a free-standing (101) film of 8 cation layers cut from monoclinic (P21/c) ZrO2, with 2 H2O taken up on each face per 42 Å² cell | r²SCAN+rVV10 (remark: not checked against measurements) | average surface M–O_3c bond length: 2.11 Å | mean Bader charge of 3-coordinate oxygen at the surface: -1.31 e | average metal–OH bond length of surface μ_1-OH: 2.02 Å | average Bader charge per surface OH with 1 cation neighbor: -0.67 e | average bond length of surface OH bridging 2 metal atoms: 2.16 Å | avg. OH Bader charge (at the surface, bound to 2 cations): -0.69 e